Task: estimate the DFT-PBEsol result for triclinic Mg2Ge3O6(OH)4 (P1).
Answer: rise of pressure for each kelvin at fixed volume and 300 K by PBEsol 3.63 MPa/K

Q: What does DFT-PBEsol give for Ba2ClF3 (P4/nmm)?
A: The rise of pressure for each kelvin at fixed volume and 300 K by PBEsol is 3.32 MPa/K.

Q: What does DFT-PBEsol give for hexagonal NaHg2O2I (P6222)?
A: The rise of pressure for each kelvin at fixed volume and 300 K by PBEsol is 2.13 MPa/K.

Q: What does DFT-PBEsol give for orthorhombic BaRh3O6 (Cmcm)?
A: The rise of pressure for each kelvin at fixed volume and 300 K by PBEsol is 1.72 MPa/K.